MFM capacitor at V = 0 (film: Pca21 HfO₂ (001), both electrodes: Mo (110)), 8 cation planes thick, bcc Mo strained to fit the film, abrupt single-domain model, polarization counted from cubic fluorite, with 1/2 O added and 1/2 H added for each outermost cation at its top interface, polarized toward the top interface, at the interface that the polarization points toward
functional: r2SCAN+rVV10
remark: not checked against measurements
maximum height of the film's O atoms above its outermost cation plane: 1.31 angstrom